Computed values

Within r²SCAN-D4//ωB97X-D3(BJ), the gas-phase dissociative ionization e⁻ + Mo(MeCp)(CO)2(NO) → Mo(CO)2(NO)⁺ + MeCp + 2 e⁻ (remark: not checked against measurements) is found to have a thermochemical reaction threshold ΔE(0 K) of 11.67 eV.
Within LDA on r²SCAN+rVV10 geometries, a capacitor at V = 0 (film: wurtzite AlN (0001), both electrodes: CoSi2 (111) with Si termination) (8-cation-plane slab, CoSi2 of the fluorite type strained in plane to fit the ferroelectric, abrupt interfaces, no domain walls) (remark: the same calculation in r2SCAN+rVV10 missed its lab check; an electrode reconstructed; includes any change in the interface's bonding) is found to have a Φn(P away from electrode) − Φn(P toward electrode) of -0.43 eV.
Within rev-vdW-DF2, F in place of one Si atom 4.5 Å below the Si-terminated IrSi(011) surface (axes b < a < c) (remark: this method missed its lab check on pure metals) is found to have a F_Si defect formation energy with chemical potentials fixed by gas-phase HF minus ½ H2 for F and the elemental solid for Si of 4.37 eV.
O at the (10-11)[1-210] symmetric tilt grain boundary in hcp Ru (interstitial, 2.53 solute atoms per nm²) was studied in r2SCAN, where its min. O-Ru interatomic distance, d_min equals 1.92 Å, its net Bader charge of the O solute atom equals -0.98 e and its normal expansion relative to the clean grain boundary equals 0.14 Å.
the third intermediate in the aqueous cleavage of the Si-N bond of Si(NH2)2(OH)-N(SiH3)2 (a cluster model of silicon nitride) by HF with H3O⁺ (3 further explicit waters, etchant at 1 mol/L, its parts already together, associative path; at this point: adduct) was studied in B3LYP-D4/C-PCM, where its Si-N bond distance (bond to the leaving group) equals 1.795 Å, its internuclear separation R(Si–F) of the new bond equals 1.698 Å and its bond angle between the newly attached and departing groups equals 94 degrees.
Within ωB97M-V//ωB97X-D3(BJ), the gas-phase dissociation AsI2⁻ → AsI⁻ + I (remark: not checked against measurements; a ground state's spin is unsure) is found to have an E_diss at 0 K of 2.46 eV.
Within PBE0-D3(BJ)//ωB97X-D3(BJ), the formation of Al(SiH2CH3)(CH3)Cl from Al(CH3)2Cl and SiH2 via gas-phase insertion is found to have a ΔH_rxn at 298 K of -240.2 kJ mol⁻¹.
Hf on Ni's site in B2 NiAl [Pm-3m] was studied in RPBE (remark: not checked against measurements), where its Ω_rel equals 16.8 Å^3, its dE_f/dε for biaxial strain in the (001) plane, tension positive equals -108 meV/% and its ∂E_form/∂ε for [100] uniaxial loading with free lateral relaxation, tensile strain positive equals -33 meV/%.
Within r²SCAN on HSE06 geometries, the F_{i}-F_{i} associate in 4H-silicon carbide (4H polytype, charge -1, spin 1/2, about Cs symmetry, nucleus: C with 4 Si at 1.85 to 1.89 Å, 2.7 Å from the atom with the most spin) (remark: this charge is never the stable one) is found to have a net unpaired spin inside the atomic Voronoi polyhedron of 0.014 electrons.
Within PBE0-D3(BJ) on r²SCAN+rVV10 geometries, one HCl molecule in amorphous-phase SiO2 (energetically preferred site in one glass model, centered 3.35 Å from the nearest atom of the unperturbed network, closest approach H–O at 2.17 Å) (remark: not checked against measurements; a learned potential made the glass) is found to have a dissolution energy (referenced to the free gas, negative if favorable) of -0.41 eV.
Within LAK on r²SCAN geometries, an O atom (bonded to 1 In and 3 Zn; 3.93 Å from the defect) at interstitial H (charge -1; as a hydroxyl; nearest metals Ga at 2.2 Å, Zn at 2.2 Å, Ga at 2.5 Å, Zn at 2.6 Å and In at 3.1 Å) in amorphous indium gallium zinc oxide with an atomic ratio of In:Ga:Zn = 4:2:3 (remark: such values missed their lab check; a learned potential made the glass; metals trap two of the electrons, and in HSE06 such forms are almost never as stable as charge +1; includes a lasting rearrangement of the glass) is found to have a ¹⁷O quadrupolar coupling constant C_Q of 2.26 MHz.
Within transition-state theory on r²SCAN+rVV10, one He atom in amorphous-phase HfO2 (at the bottleneck of one simulation cell, within a ring of 4 Hf and 4 O, centered 1.89 Å from the nearest atom of the unperturbed glass, shortest contact He···O 2.09 Å) (remark: not checked against measurements; a learned potential made the glass; the top is approximate, as no saddle converged; uncertain by an order of magnitude or more; a real film may be far more permeable) is found to have a log_10 of the 25 °C dilute-gas permeability through that cell, expressed in mol s⁻¹ m⁻¹ Pa⁻¹ of -39.1, a log_10 of the 200 °C dilute-gas permeability through that cell, expressed in mol s⁻¹ m⁻¹ Pa⁻¹ of -29.7 and a log_10 of the 400 °C dilute-gas permeability through that cell, expressed in mol s⁻¹ m⁻¹ Pa⁻¹ of -24.9.
a free-standing α-Al2O3(01-12) slab (corundum, R-3c) with 8 cation layers (planes indexed using lattice constants 4.8, 4.8, 13.0 Å, after adsorption of 1 H2O on each face of the 24 Å² cell) was studied in one-shot HSE06 on r²SCAN+rVV10 orbitals and geometries (remark: the same calculation in r2SCAN+rVV10 missed its lab check), where its E_surf (mean of both faces, relative to the crystal and free H2O at 0 K) equals 0.83 J m⁻² and its adsorption energy per H2O relative to the bare film (negative if favorable) equals -1.466 eV.
Within LDA, polar orthorhombic ZrO2 (space group 29) with a cation-site Ge fraction of 6.25% ((001)-oriented film at -3% epitaxial strain, biaxial, one Zr30Ge2O64 special quasirandom structure, uniform switching through the t-phase) (remark: not checked against measurements) is found to have an activation barrier for ferroelectric switching of 37.6 meV per formula unit, an energy difference between the reversed and initial states at fixed dopant positions of 9.7 meV per formula unit and a switched charge density along c divided by two (Ps) of 58.2 μC/cm².
Within r²SCAN+rVV10//rev-vdW-DF2, Co/Si-terminated CoSi(100) with adsorbed CH3CHCH2 (remark: the same calculation in rev-vdW-DF2 missed its lab check; the slab's lower magnetic state isn't used) is found to have an adsorption energy (negative values indicate binding) of -1.47 eV and a formation energy w.r.t. CH4(g) + H2(g) of 1.70 eV.
Within PBEsol, the open step along [11-2] on the (111) surface of Al [Fm-3m] (unreconstructed, one layer high, from the vicinal (354) surface with terraces 11.4 Å wide, for the Al atom with 10 neighbours within 3.41 Å) is found to have a z − z_bulk (z along the outward normal of the vicinal surface) of 0.18 Å and an average bond length change relative to bulk of 1.0 %.